{"compound": "Ga2InAsSb2", "space_group": "P3m1", "method": "DFT-PBE", "remark": "doubtful: it includes the strain energy of another functional's geometry", "heat of formation [eV/atom]": -0.19}
{"compound": "TaSnC2", "space_group": "P3m1", "system": "4 + 4 superlattice", "method": "SevenNet-0 (machine-learned potential)", "heat of formation [eV/atom]": 0.32}
{"compound": "GaSe", "system": "atomically thin sheet", "method": "DFT (LDA)", "remark": "doubtful: it includes the strain energy of another functional's geometry", "heat of formation [eV/atom]": -0.50}
{"compound": "Nb2SSeTe2", "space_group": "P3m1", "method": "DFT-PBE", "remark": "doubtful: it includes the strain energy of another functional's geometry", "heat of formation [eV/atom]": -0.73}